Calculated properties

Compound	Symmetry	System	Theory	Remark	E_surf [J/m²]
Sn₂Zn₂AsP₃(201) surface	C2	-	DFT (r2SCAN)	-	0.84
beryllium nickel oxide (Be₂NiO₃)	Cmc2₁	(310) face	DFT (r2SCAN)	-	1.27
barium vanadium oxide (BaV₄O₁₁)	Cmc2₁	(010) face	r2SCAN+U	perhaps lowered by a distortion	0.12
Ga₂In₆Sr₃BaGe₁₅(21-31) surface	R3	-	DFT (r2SCAN)	perhaps lowered by a distortion	0.71
3R-NbS2	R3m	(0001) surface	r2SCAN+rVV10	-	0.20
radium titanium sulfide (RaTiS₃)	P6₃/mmc	(21-30) face	r2SCAN+rVV10	-	0.60
scandium hafnium boride (ScHfB₄)	C2/m	(11-3) face	DFT (PBEsol)	-	3.05
Cu₂AgPSe₄(101) surface	I-42m	-	DFT (r2SCAN)	-	0.31
TeSe2	P2/c	(001) surface	DFT (r2SCAN)	-	0.05
Sn₂Na₂Rb₂Sb₂BrCl(11-21) surface	P-3m1	-	r2SCAN+rVV10	-	0.48
antifluorite Li2Te	Fm-3m	(110) surface	DFT (r2SCAN)	-	0.35
Co-Be compound CoBe₂	P-62m	(11-20) face, spin-paired calculation	DFT (r2SCAN)	-	2.61
LiMgTi2TaC2O3	P3m1	(0001) surface	DFT (r2SCAN)	-	1.01
MnV5Cl12	C2/m	(13-5) surface	r2SCAN+U+rVV10	-	0.42
HgS (mercury(II) sulfide)	Pnma	(010) face	DFT (r2SCAN)	-	0.10
Be₂LiBO₄(230) surface	Pc	-	DFT (r2SCAN)	may be polar	1.38
cobalt gallium germanide (CoGaGe)	F-43m	(211) face, spin-paired calculation	DFT (r2SCAN)	-	1.41
Co2Fe4TeSe5	P-6m2	(10-13) surface	DFT (r2SCAN)	-	0.41
CaLiAsO₄(10-11) surface	P31c	alternative termination	DFT (r2SCAN)	may be polar	0.87
Hg-Tl compound HgTl₃	Pm-3m	(111) face	DFT (r2SCAN)	-	0.31
Cd₅P₂I₄(021) surface	C222	-	r2SCAN+rVV10	-	0.37
erbium nickel zinc silicide (ErNiZnSi₂)	Cmmm	(131) face, spin-paired calculation	DFT (r2SCAN)	-	1.26
V₃CdHgAgSr₂O₁₂(110) surface	Ibca	-	DFT (r2SCAN)	-	0.78
CoTiN2	I-42d	(111) surface	DFT (r2SCAN)	may be polar	1.90